Computed values

| Compound | Space group | System | experimental value | Method | Result |
|---|---|---|---|---|---|
| BaFe2C2 | I4/mmm, #139 | - | - | DFT-r2SCAN | lowest zone-center optical phonon frequency (negative if imaginary) 88.95 cm^-1 |
| Mo2Cu3Ag3 | Amm2, #38 | - | - | DFT-r2SCAN | mass per unit volume 9.825 g/cm3; mean nearest-neighbour (NN) spacing 2.632 Å; lattice constant a 4.331 Å; lattice parameter b 5.596 Å; c-axis lattice parameter 9.849 Å; mean distance d_avg of the 12 nearest atoms from the Cu site 2.758 Å |
| FeCu4S4 | I-42m, #121 | under uniaxial strain of +3% in the [001] direction | - | DFT-r2SCAN | lowest zone-center optical phonon frequency (negative if imaginary) 85.89 cm^-1 |
| BaPtSn2Si | I4mm, #107 | - | - | MS1 | volume per atom 24 A^3/atom |
| Cd3Te2Cl2 | I213 | - | - | DFT-HSE06 | volume per atom 31 A^3/atom |
| Co2NiCu3Sn6 | R-3, #148 | external pressure of 8 GPa | - | DFT-r2SCAN | density of electronic states g(E) within roughly 0.4 eV on either side of the Fermi level 0.485 states/eV per atom |
| Fe2CoGe | C2/m, #12 | - | - | DFT-r2SCAN | density of electronic states g(E) within roughly 0.4 eV on either side of the Fermi level 0.647 states/eV per atom; spin polarization near the Fermi level -46.19 %; highest spin moment of any atom 2.893 μ_B |
| SrTiO3 | R-3, #148 | (10-10)-plane biaxial strain: +3% | unstrained SrTiO3 (cubic perovskite, Pm-3m): band gap = 3.2 eV | HISS | theoretical energy gap 6.0 eV |
| Sc2H2IBr3 | P3m1 | - | - | RPA@r2SCAN | ΔE_f -1.5 eV atom⁻¹ |
| La2RuSe | P4/mmm, #123 | - | - | DFT-PBEsol | ΔE_f -0.9 eV atom⁻¹ |
| LaCu2Ga3 | P6/mmm | +1.6% biaxial strain in the (10-10) plane | - | PET-OMat-S (machine-learned potential) | volume per atom 18 A^3/atom |
| HfZrNbN3 | P63mc, #186 | - | - | DFT-r2SCAN | electron-phonon resistivity at 300 K 45 micro-ohm cm |
| Pt5Se6Te4 | P3m1 | +1.5% uniaxial strain along [11-20] | - | r2SCAN+D3(BJ) | lowest zone-center optical phonon frequency (negative if imaginary) 21.80 cm^-1 |
| CdZn3SeS3 | Amm2, #38 | - | - | DFT-r2SCAN | ΔE_f -0.9 eV atom⁻¹ |
| NbMo5PtCu | Pmm2, #25 | - | - | DFT-PBEsol | density of electronic states g(E) within roughly 0.2 eV on either side of the Fermi level 1.031 states/eV per atom; Voigt–Reuss–Hill shear modulus 98.58 GPa; polycrystalline Young's modulus (Hill) 262.4 GPa; Voigt-Reuss-Hill Poisson ratio ν_VRH 0.331; polycrystalline longitudinal elastic wave velocity v_l 5.835 km/s; transverse elastic wave velocity in the polycrystal 2.935 km/s |
| CsRbK2Cl4 | P2/m | - | - | TPSS | CBM effective mass 0.45 m_e |